Calculated properties

## Cs₂PbBr₄ in #12
HSE06 hybrid DFT results
mean distance from the Cs site to its 7 nearest neighbours: 3.733 Å